First-principles data

Crystal, Space group, System, Functional, Remark, Result
4H-SiC, P63mc, "Ag on Si's site, 4H polytype, charge -2, spin 1/2, on the hexagonal site of Si, about C1 symmetry, nucleus: Si with 4 C at 1.83 to 1.90 Å, 4.94 Å from the atom with the most spin", DFT-HSE06, -, Voronoi spin population of the atom 0.016 electrons; s-projected spin magnetization within the atom's PAW sphere -0.002 electrons; Np↑ − Np↓ in the atom's PAW sphere -0.002 electrons; d-projected spin magnetization within the atom's PAW sphere 0.010 electrons
monoclinic HfO2, "P21/c, #14", "pair made of substitutional lutetium on the hafnium site and substitutional carbon on the oxygen site, charge +2, spin 1/2, on the O site with 3 Hf at a mean 2.08 Å, about C1 symmetry, nucleus: Lu with 6 O at 2.13 to 2.28 Å and 1 C at 2.65 Å, part of the defect, 2.65 Å from the atom with the most spin", DD-PBE0 on HSE06 geometries, -, Voronoi spin population of the atom 0.000 electrons
wurtzite AlN, "P63mc, #186", "substitutional iridium on the aluminum site, charge +1, spin 1/2, about C1 symmetry, nucleus: Al with 4 N at 1.87 to 1.88 Å, 3.25 Å from the atom with the most spin", r2SCAN on HSE06 geometries, -, Voronoi spin population of the atom 0.016 electrons
θ-Al2O3, C2/m, "Ga on Al's site next to a vacancy of O, charge -1, spin 1/2, on the Al site with 4 O at a mean 1.77 Å and the O site with 3 Al at a mean 1.79 Å, about C1 symmetry, nucleus: Al with 5 O at 1.89 to 2.05 Å, with the most spin", DD-PBE0 on HSE06 geometries, -, Voronoi spin population of the atom 0.284 electrons
zincblende InP, "F-43m, #216", "substitutional silicon on the phosphorus site, charge 0, spin 1/2, about Cs symmetry, nucleus: P with 4 In at 2.56 to 2.59 Å, 4.14 Å from the atom with the most spin, mean of 2 alike", DFT-HSE06, sensitive to the k-mesh, Voronoi spin population of the atom 0.058 electrons; s-projected spin magnetization within the atom's PAW sphere 0.002 electrons; Np↑ − Np↓ in the atom's PAW sphere 0.034 electrons
zinc-blende GaP, F-43m, "Au on Ga's site, charge -1, spin 1/2, about Cs symmetry, nucleus: P with 3 Ga at 2.33 to 2.35 Å and 1 Au at 2.42 Å, with the most spin", DD-PBE0 on HSE06 geometries, -, Voronoi spin population of the atom 0.256 electrons
monoclinic ZrO2, P21/c, "Nb on Zr's site next to a vacancy of O, charge -2, spin 1/2, on the O site with 4 Zr at a mean 2.21 Å, about C1 symmetry, nucleus: Zr with 6 O at 2.08 to 2.26 Å, 3.2 Å from the atom with the most spin", PBEsol on HSE06 geometries, -, Voronoi spin population of the atom 0.031 electrons
Si-I, -, "pair made of a zinc substitutional and a selenium substitutional, charge +1, spin 1/2, about Cs symmetry, nucleus: Zn with 3 Si at 2.33 to 2.40 Å and 1 Se at 2.62 Å, part of the defect, 2.4 Å from the atom with the most spin", DD-PBE0 on HSE06 geometries, probably depends on the cell's size, Voronoi spin population of the atom 0.094 electrons
cubic GaAs, -, "substitutional sodium on the gallium site, charge -1, spin 1/2, about C3v symmetry, nucleus: Ga with 4 As at 2.41 to 2.47 Å, 6.71 Å from the atom with the most spin, mean of 3 alike", r2SCAN on HSE06 geometries, -, Voronoi spin population of the atom 0.004 electrons
diamond-cubic Ge, "Fd-3m, #227", "phosphorus–vacancy pair, at the measured lattice, charge 0, spin 1/2, about Cs symmetry, nucleus: P with 3 Ge at 2.38 Å, part of the defect, 3.75 Å from the atom with the most spin", PBEsol on HSE06 geometries, probably depends on the cell's size; sensitive to the k-mesh, Voronoi spin population of the atom 0.006 electrons
hexagonal La2O3, -, "pair made of substitutional yttrium on the lanthanum site and substitutional aluminum on the lanthanum site, charge -1, spin 1/2, about Cs symmetry, nucleus: La with 7 O at 2.37 to 2.82 Å, 5.21 Å from the atom with the most spin", DD-PBE0 on HSE06 geometries, -, Voronoi spin population of the atom 0.061 electrons
C-type Y2O3, -, "substitutional bismuth on the yttrium site, charge +1, spin 1/2, on the Y site with 6 O at a mean 2.28 Å, about S6 symmetry, nucleus: Bi with 6 O at 2.25 to 2.26 Å, part of the defect and with the most spin", DD-PBE0 on HSE06 geometries, this charge is never the stable one, Voronoi spin population of the atom 0.184 electrons